Task: estimate the PET-OMAD-S (machine-learned potential) result for trigonal ordered In₀.₂₅Ga₀.₇₅P₀.₂₅Sb₀.₇₅ (space group P3m1).
Answer: frequency of the lowest Γ-point optical mode (negative values denote imaginary frequencies) 28.61 1/cm

Task: estimate the PET-OMat-S (machine-learned potential) result for VTi2SiC4 (space group P3m1) (-1% uniaxial strain along [11-20]).
Answer: frequency of the lowest Γ-point optical mode (negative values denote imaginary frequencies) 93.20 1/cm

Task: estimate the HSE06 result for monoclinic Ca₂MoO₅ (space group C2) (at p = 3 GPa).
Answer: frequency of the lowest Γ-point optical mode (negative values denote imaginary frequencies) 166.1 1/cm

Task: estimate the PBEsol result for trigonal LiLuSeTe (space group P3m1).
Answer: frequency of the lowest Γ-point optical mode (negative values denote imaginary frequencies) 82.72 1/cm, one-third of the trace of the high-frequency dielectric tensor 6.821, lattice thermal conductivity at 300 K, averaged over x, y and z 5.464 W/mK, κ_lat ⊥ c at 300 K 6.916 W/mK, c-axis lattice thermal conductivity at 300 K 2.561 W/mK and direction-averaged lattice contribution to the thermal conductivity at 300 K with every element isotopically pure 5.528 W/mK

Q: What does PBEsol give for monoclinic Ba₂LaZrO₆ (space group C2/m) (uniaxial ε_[010] = -2.4%, ε⊥ = 0)?
A: The frequency of the lowest Γ-point optical mode (negative values denote imaginary frequencies) is 78.43 1/cm.

Task: estimate the HSE06 result for ZnO (space group F-43m) (-2.4% uniaxial strain along [001]).
Answer: frequency of the lowest Γ-point optical mode (negative values denote imaginary frequencies) 378.9 1/cm

Task: estimate the r²SCAN+D3(BJ)-ATM result for trigonal BaTlO₆I (space group P312).
Answer: frequency of the lowest Γ-point optical mode (negative values denote imaginary frequencies) 57.52 1/cm, one-third of the trace of the high-frequency dielectric tensor 3.527 and polarization-averaged long-wavelength refractive index 1.878

Q: What does r2SCAN give for orthorhombic ordered In₀.₈Al₀.₂Sb (space group Imm2)?
A: The frequency of the lowest Γ-point optical mode (negative values denote imaginary frequencies) is 37.97 1/cm, the lattice thermal conductivity at 300 K, averaged over x, y and z is 10.55 W/mK and the direction-averaged lattice contribution to the thermal conductivity at 300 K with every element isotopically pure is 10.60 W/mK.

Q: What does r²SCAN+D3(BJ) give for orthorhombic AlNbO₄ (space group Cmmm)?
A: The frequency of the lowest Γ-point optical mode (negative values denote imaginary frequencies) is -50.60 1/cm, the one-third of the trace of the high-frequency dielectric tensor is 4.701 and the polarization-averaged long-wavelength refractive index is 2.168.

Task: estimate the PBEsol result for tetragonal ordered Sc₃Pd₂Al₀.₅In₀.₅ (space group I4/mmm).
Answer: frequency of the lowest Γ-point optical mode (negative values denote imaginary frequencies) 50.52 1/cm

Task: estimate the MACE-MPA-0 (machine-learned potential) result for PdCuSi2 (space group P4/mmm).
Answer: frequency of the lowest Γ-point optical mode (negative values denote imaginary frequencies) -66.41 1/cm

Q: What does HSE06 give for orthorhombic Ti₃MoIr₂ (space group Cmmm) (biaxially strained by -1% in the (001) plane)?
A: The frequency of the lowest Γ-point optical mode (negative values denote imaginary frequencies) is 117.8 1/cm.